Simulation summary

## amorphous ternary oxide containing gallium and zinc in a mole ratio of 5 to 1, O atom (bonded to 3 Ga; 3.75 Å from the defect) at an O vacancy holding one H (charge -1; as H on metal; the missing O was bonded to 2 Ga and 1 Zn; nearest metals Ga at 1.4 Å, Ga at 1.8 Å, Zn at 2.8 Å, Ga at 3.2 Å and Ga at 3.3 Å)
DFT-r2SCAN results
remark: such values missed their lab check; a learned potential made the glass; metals trap two of the electrons
¹⁷O quadrupole coupling C_Q (eQV_zz/h): 6.59 MHz
quadrupole asymmetry parameter η: 0.53